Simulation summary

bare (010) β-Ga<sub>2</sub>O<sub>3</sub>, Cl atom (in Cl3Ti; bonded to Ti, and to Ga of the surface; one of 2 alike) of the adsorbed product of the step TiCl4 → TiCl3* + Cl*, coverage 0.73 per nm²
functional: r2SCAN+rVV10
remark: the surface is metastable, as it has a lower form; the product may have lower forms
bond length Cl-Ti: 2.58 Å
bond length Cl-Ga (to the surface): 2.25 Å
height above the adsorbate-free surface's top heavy atom: 1.9 Å